r²SCAN predicts that a nanosheet of VSe2 (vanadium diselenide) (remark: doubtful) has a magnetic moment of 0.31 μB/atom.
PET-OMat-S (machine-learned potential) predicts that Co3Au3Sn2 (Pmm2) (remark: without LO-TO splitting) has a highest zone-center phonon of 181 cm-1.
GGA-PBEsol predicts that Y3GaAl4O12 (R3) has a volume of 10.0 Å³/atom.
r²SCAN gives AuAg3In2 (P-6m2) (remark: doubtful: it includes the strain energy of another functional's geometry) a formation energy of -0.08 eV/atom.
GGA-PBE predicts that Cd2ZnS2Se (P3m1) has a lattice constant a of 4.133 Å, a lattice constant c of 10.26 Å, a density of 4.740 g/cm³ and a mean distance to the nearest neighbour of 2.513 Å.
PET-MAD-S 1.6 (machine-learned potential) predicts that Al3PAsSb (Imm2) has a shear modulus (Hill average) of 36.80 GPa, a Young's modulus (Hill average) of 92.69 GPa, a Poisson's ratio (Hill average) of 0.259, a Vickers hardness (empirical estimate) of 5.557 GPa, a longitudinal speed of sound in a polycrystal of 5.657 km/s and a transverse speed of sound in a polycrystal of 3.225 km/s.
PBE+D3(BJ) predicts that P-gold(I) bromide (-2.4% equibiaxial strain in (001)) has a strain normal to the (001) plane of 3.043 %.
PET-OMat-S (machine-learned potential) gives KLiVF6 (F-43m) a lowest optical phonon at the zone centre (negative if imaginary) of 71.84 cm⁻¹.
GGA-PBEsol predicts that rock-salt rubidium hydride (Fm-3m) has a mean electronic relative permittivity of 2.956, a long-wavelength refractive index (mean over directions) of 1.719 and a birefringence (extraordinary less ordinary index) of 0.000.
r²SCAN gives Na3Y3Se5S (Cm) (under 4 GPa) a volume of 23.2 Å³/atom.
LDA gives ScIn2GaN4 (Cm) a calculated smallest direct gap of 1.090 eV.
TPSS gives a nanosheet of SnPtS4 an electron affinity of 4.84 eV.
PBE+D3(BJ)+U predicts that La3CeO4 (Amm2) (under 15 GPa) has a magnetic moment of 0.35 μB/atom.
LDA predicts that HfZrTi2Se8 (Pmm2) ([100], [010] shear strain component = +3.6%) has a calculated band gap of 0.00 eV.
SevenNet-l3i5+D3(BJ) (machine-learned potential) predicts that wurtzite zinc oxide (-0.8% equibiaxial strain in (0001)) has an energy relative to the unstrained cell of 0.995 meV/atom and a mean in-plane stress, positive in tension of -1.651 GPa.
GGA-PBEsol gives Ba2ZrTiO6 (Fm-3m) (remark: doubtful: it includes the strain energy of another functional's geometry) an energy relative to the P4/mmm structure of -12.45 meV/atom.